Relaxed structures from a DFT study of gaseous BCl2(hfac); name: dichloro(hexafluoroacetylacetonato)borane

They can include metastable forms and fragments. An ion may have rearranged or come apart. Learned potentials proposed many of the starting structures.

The neutral form of BCl2(hfac) (1 B, 5 C, 2 Cl, 6 F, 1 H and 2 O atoms, singlet), relaxed in ωB97X-D3(BJ):
17
pbc="F F F"
B -0.421 1.493 1.337
Cl 0.458 2.796 2.194
Cl -2.198 1.363 1.671
F -1.36 1.746 -2.695
C -0.254 1.046 -2.439
F -0.257 -0.055 -3.201
F 0.812 1.785 -2.762
C -0.194 0.677 -0.946
O -0.25 1.681 -0.167
C -0.027 -0.638 -0.521
C 0.252 -0.793 0.834
C 0.701 -2.142 1.423
F 1.897 -2.01 2.001
F 0.788 -3.075 0.466
F -0.182 -2.552 2.338
O 0.211 0.15 1.687
H 0.022 -1.469 -1.22

The cation of BCl2(hfac) (1 B, 5 C, 2 Cl, 6 F, 1 H and 2 O atoms, charge +1, doublet), relaxed in ωB97X-D3(BJ):
17
pbc="F F F"
B -0.176 0.908 1.686
Cl 0.963 1.594 2.981
Cl -1.571 1.498 2.76
F 1.083 -3.001 1.279
C 0.052 -2.654 0.514
F 0.194 -3.181 -0.698
F -1.083 -3.081 1.06
C 0.005 -1.113 0.414
O -0.111 -0.527 1.562
C 0.08 -0.424 -0.788
C 0.023 0.96 -0.7
C 0.097 1.891 -1.93
F -0.984 2.665 -1.947
F 0.149 1.165 -3.042
F 1.191 2.642 -1.83
O -0.091 1.596 0.421
H 0.178 -0.938 -1.743

The anion of BCl2(hfac) (1 B, 5 C, 2 Cl, 6 F, 1 H and 2 O atoms, charge -1, doublet), relaxed in ωB97X-D3(BJ):
17
pbc="F F F"
B -1.208 -1.541 -0.081
Cl -2.925 -2.218 -0.052
Cl 0.052 -2.932 -0.282
F -0.767 1.468 -3.097
C 0.283 0.859 -2.491
F 1.255 1.795 -2.365
F 0.739 -0.06 -3.374
C -0.085 0.262 -1.166
O -1.078 -0.631 -1.227
C 0.527 0.615 0.03
C 0.045 0.036 1.197
C 0.56 0.376 2.563
F -0.407 0.872 3.375
F 1.539 1.313 2.509
F 1.077 -0.692 3.212
O -0.946 -0.861 1.195
H 1.337 1.34 0.054

The neutral form of BCl(hfac) (1 B, 5 C, 1 Cl, 6 F, 1 H and 2 O atoms, doublet), relaxed in ωB97X-D3(BJ):
16
pbc="F F F"
B -0.584 -1.537 1.2
Cl -1.077 -2.848 2.226
F -0.259 3.105 0.546
C -0.687 2.141 1.379
F -0.075 2.312 2.564
F -2.005 2.321 1.583
C -0.398 0.782 0.801
O -0.793 -0.246 1.613
C 0.199 0.536 -0.421
C 0.394 -0.776 -0.809
C 1.036 -1.226 -2.093
F 0.201 -1.987 -2.823
F 2.141 -1.957 -1.86
F 1.389 -0.164 -2.838
O 0.007 -1.814 -0.006
H 0.511 1.358 -1.063

The cation of BCl(hfac) (1 B, 5 C, 1 Cl, 6 F, 1 H and 2 O atoms, charge +1, singlet), relaxed in ωB97X-D3(BJ):
16
pbc="F F F"
B 0.579 -1.986 0.039
Cl 1.053 -3.603 0.068
F -1.276 -0.252 -3.169
C -1.77 0.086 -1.984
F -2.869 -0.616 -1.727
F -2.045 1.386 -1.959
C -0.721 -0.241 -0.897
O -0.36 -1.494 -0.882
C -0.205 0.693 -0.011
C 0.726 0.215 0.9
C 1.427 1.096 1.96
F 1.195 0.582 3.162
F 2.731 1.096 1.706
F 0.95 2.334 1.893
O 1.097 -1.035 0.931
H -0.511 1.739 -0.03

The anion of BCl(hfac) (1 B, 5 C, 1 Cl, 6 F, 1 H and 2 O atoms, charge -1, singlet), relaxed in ωB97X-D3(BJ):
16
pbc="F F F"
B -0.426 -1.926 0.427
Cl -0.786 -3.637 0.815
F -0.681 2.587 1.711
C -0.97 1.301 2.046
F -0.4 1.101 3.287
F -2.319 1.275 2.326
C -0.542 0.365 1.015
O -0.832 -1.001 1.326
C 0.132 0.657 -0.152
C 0.521 -0.325 -1.039
C 1.228 -0.149 -2.3
F 0.558 -0.618 -3.41
F 2.441 -0.8 -2.381
F 1.492 1.161 -2.551
O 0.223 -1.691 -0.735
H 0.362 1.698 -0.383
